Computed values

crystal; space group; method; total magnetic moment per atom [μB per atom]
Zr6Ti7B16; P-3m1, trigonal; r²SCAN; 0.00